Simulation summary

Formula  System  Functional  ⁶⁹Ga quadrupolar coupling constant C_Q [MHz]  EFG asymmetry parameter η  ∫(ρ↑ − ρ↓) dV over the atom's Voronoi cell [electrons]  s-orbital spin population in the atom's PAW sphere [electrons]  p contribution to the site's PAW-sphere spin magnetisation [electrons]  d-orbital spin population in the atom's PAW sphere [electrons]
GaN  Sc–Mn defect pair (Sc_Ga–Mn_Ga), charge 0, spin 2, about Cs symmetry, nucleus: Ga with 4 N at 1.92 to 1.95 Å, 3.22 Å from the atom with the most spin, mean of 2 alike  HSE06 hybrid DFT  3.11  0.74  0.012  0.003  0.005  0.003